{"compound": "RuIr8", "space_group": "I4/mmm", "method": "HSE06 hybrid DFT", "computed band gap [eV]": 0.00}
{"compound": "rhombohedral Hf₂V₃Pt", "space_group": "R3̄m, No. 166", "system": "Pd(Pt) defect, 1 in 4", "method": "r2SCAN+rVV10", "density of states within about 0.4 eV of the Fermi energy [states/eV per atom]": 0.812}
{"compound": "Sn2GeSi", "space_group": "P63mc", "system": "In substituting for Sn (next to 1 Ge and 3 Sn), 1 in 16", "method": "r2SCAN+SOC", "remark": "doubtful", "density of states within about 0.4 eV of the Fermi energy [states/eV per atom]": 0.169}
{"compound": "MgCd2ZnSe4", "space_group": "P-42m", "method": "HLE17", "computed max. energy gap near EF [eV]": 2.068, "computed energy separation between the highest filled and lowest empty states [eV]": 2.068}
{"compound": "lapieite (CuNiSbS₃)", "system": "(001) face, 12.1 Å film", "method": "HISS", "electron affinity (EA) [eV]": 3.91}
{"compound": "tetragonal SrMnSb₂", "space_group": "P4/nmm, No. 129", "method": "DFT-LDA", "remark": "not the ground state", "net magnetization [Bohr magnetons per atom]": 0.83}
{"compound": "LaRhPdP2", "space_group": "P4/nmm", "system": "(100) surface, 8.4 Å film", "method": "DFT-LDA", "remark": "doubtful: it includes the strain energy of another functional's geometry", "surface energy per unit area [J/m2]": 1.55}
{"compound": "InAl2Ga2Sb5", "space_group": "Imm2", "method": "r2SCANh", "remark": "doubtful: it includes the strain energy of another functional's geometry", "formation energy referenced to the Imm2 phases of InAl₄Sb₅ and InGa₄Sb₅ [meV per atom]": 2.968}
{"compound": "Ir3Rh2", "space_group": "I4/mmm", "system": "neutral Rh vacancy, 25-atom cell", "method": "HSE06 hybrid DFT", "density of states within about 0.4 eV of the Fermi energy [states/eV per atom]": 0.812}
{"compound": "tetragonal Ga₂PBi(110)", "space_group": "I4̄2d, No. 122", "system": "6.2 Å film", "method": "DFT (PBEsol)", "surface energy per unit area [J/m2]": 0.61}
{"compound": "trigonal Zr₃IrRhNiAl₃", "space_group": "P3, No. 143", "system": "Al(Zr)× defect, 27-atom cell, from the pure elements", "method": "r2SCAN meta-GGA", "defect formation energy [eV]": 1.07}
{"compound": "rhombohedral K₄BeAs₂", "space_group": "R3̄m, No. 166", "method": "r2SCAN meta-GGA", "cell parameter a [Å]": 5.674, "lattice constant c [Å]": 25.86, "experiment": "a = 5.681, c = 25.8 Å"}
{"compound": "rhombohedral Pb₃SnS₄", "space_group": "R3̄m, No. 166", "system": "Snᵢ× defect, 32-atom cell, from the pure elements", "method": "SevenNet-l3i5 (machine-learned potential)", "defect formation energy [eV]": 2.32}
{"compound": "monoclinic Ti₅PdSb₂", "space_group": "C2/c, No. 15", "system": "Nb(Ti) defect (6-fold site), 1 in 20", "method": "r2SCAN meta-GGA", "density of states within about 0.4 eV of the Fermi energy [states/eV per atom]": 1.075}
{"compound": "orthorhombic Sc₂Pd₂Ga(100)", "space_group": "Immm, No. 71", "system": "8.5 Å film", "method": "HSE06 hybrid DFT", "workfunction [eV]": 4.06}
{"compound": "monoclinic BaO₄", "space_group": "C2/c, No. 15", "method": "r2SCAN meta-GGA", "ΔHf [eV/atom]": -1.11}
{"compound": "cubic ordered Ba₀.₇₅Ca₀.₂₅", "space_group": "Fm3̄m, No. 225", "system": "V(Ba)× defect (next to 4 Ba and 4 Ca), 32-atom cell", "method": "DFT (PBEsol)", "average outward movement of the atoms coordinating the defect site [Å]": -0.485, "largest displacement of a host atom [Å]": 1.098}
{"compound": "Ta3NbRu4", "space_group": "P4/mmm", "method": "DFT (PBEsol)", "density of states within about 0.4 eV of the Fermi energy [states/eV per atom]": 0.854, "Hill shear modulus [GPa]": 84.69, "Hill-averaged Young's modulus [GPa]": 229.1, "second-order elastic constant C11 [GPa]": 418.3, "second-order elastic constant C12 [GPa]": 160.1, "second-order elastic constant C13 [GPa]": 206.1}
{"compound": "Li2O", "space_group": "Fm-3m", "system": "(110) surface, 14.6 Å film", "method": "r2SCAN meta-GGA", "VBM depth below vacuum [eV]": 5.11}
{"compound": "monoclinic Rb₂Te₅", "space_group": "C2/m, No. 12", "method": "r2SCAN+rVV10", "computed band gap [eV]": 0.43}
{"compound": "orthorhombic bismuth trifluoride", "system": "V(F)× defect (3-fold site), 32-atom cell", "method": "r2SCAN meta-GGA", "net spin magnetization integrated over the cell [μ_B]": 1, "max. atomic spin moment ms [μ_B]": 0.164}
{"compound": "Ba₃Ga₂", "system": "slab model of the (110) surface, about 12 Å thick", "method": "r2SCAN meta-GGA", "workfunction [eV]": 2.25}
{"compound": "CsCNSe", "space_group": "Pnma", "system": "(100) surface, 8.1 Å film", "method": "r2SCAN meta-GGA", "electron affinity (EA) [eV]": 1.13}
{"compound": "tetragonal HfTiMoPd(110)", "space_group": "P4mm, No. 99", "system": "9.1 Å film", "method": "r2SCAN+rVV10", "remark": "doubtful: it includes the strain energy of another functional's geometry", "surface energy per unit area [J/m2]": 2.43}